## Te in C2
r²SCAN+D3(BJ) results
Voigt–Reuss–Hill shear modulus: 15.44 GPa
Young's modulus E in the Hill approximation: 37.58 GPa
Poisson's ratio ν_H in the Hill approximation: 0.217
lab value: Te (A8, P3121): Young's modulus = 41.2 GPa; Te (P3121): shear modulus = 16.7 GPa (polycrystal, 298 K); Te (hexagonal, P3121): Poisson's ratio = 0.33

## Y3InPN3 in P4/mmm, no. 123
SevenNet-0 (machine-learned potential) results
Voigt–Reuss–Hill shear modulus: 65.66 GPa
Young's modulus E in the Hill approximation: 165.2 GPa
highest Γ-point phonon frequency of the simulation cell: 377.7 cm^-1
Poisson's ratio ν_H in the Hill approximation: 0.258
v_L (polycrystal): 5.988 km/s
S-wave velocity of the polycrystalline material: 3.422 km/s

## BaSrTi2O6 in Fm-3m, no. 225
DFT (LDA) results
Voigt–Reuss–Hill shear modulus: 127.9 GPa
Young's modulus E in the Hill approximation: 315.1 GPa
Poisson's ratio ν_H in the Hill approximation: 0.232
v_L (polycrystal): 7.945 km/s
S-wave velocity of the polycrystalline material: 4.696 km/s
Debye temperature derived from elastic moduli: 677.9 K

## Cd2HgSeTe2 in P3m1, no. 156
DFT-PBEsol results
Voigt–Reuss–Hill shear modulus: 14.21 GPa
Young's modulus E in the Hill approximation: 38.54 GPa
C11: 67.89 GPa
C12: 35.41 GPa
C13: 30.72 GPa

## Cd5ZnP2As2 in Cmmm, no. 65
PET-OMat-S (machine-learned potential) results
Voigt–Reuss–Hill shear modulus: 11.47 GPa
Young's modulus E in the Hill approximation: 30.50 GPa
Poisson's ratio ν_H in the Hill approximation: 0.330
v_L (polycrystal): 2.851 km/s
S-wave velocity of the polycrystalline material: 1.436 km/s
Debye temperature derived from elastic moduli: 163.8 K

## ZrTiCu2 in Cm, no. 8
EAM (force field) results
remark: doubtful: it relaxed to a cell whose proportions differ from the given one's by over 8%
Voigt–Reuss–Hill shear modulus: 21.25 GPa
Young's modulus E in the Hill approximation: 59.90 GPa

## rock salt NaH
rev-vdW-DF2 results
Voigt–Reuss–Hill shear modulus: 25.00 GPa
Young's modulus E in the Hill approximation: 57.95 GPa
C11: 58.40 GPa
C12: 13.27 GPa
C44: 26.77 GPa
Poisson's ratio ν_H in the Hill approximation: 0.159

## LaCu2InO4 in C2/m, no. 12
DFT-PBE results
Voigt–Reuss–Hill shear modulus: 26.08 GPa
Young's modulus E in the Hill approximation: 72.24 GPa
Poisson's ratio ν_H in the Hill approximation: 0.385
v_L (polycrystal): 4.971 km/s
S-wave velocity of the polycrystalline material: 2.151 km/s